crystal & case & method & remark & NQCC C_Q for ¹⁷O [MHz] \\
\hline
low-density a-InGaZnO₄ model with ρ = 5.53 g·cm⁻³ & O atom (bonded to 1 In, 1 Ga and 2 Zn; 2.77 Å from the defect) at interstitial H (charge -1; as a hydroxyl; nearest metals Zn at 2.4 Å, Zn at 2.6 Å, In at 2.8 Å, Zn at 3.2 Å and In at 3.3 Å) & HSE06 on r2SCAN geometries & such values missed their lab check; a learned potential made the glass; metals trap two of the electrons, and in HSE06 such forms are almost never as stable as charge +1; the sign means little, as η is near 1 & 2.12 \\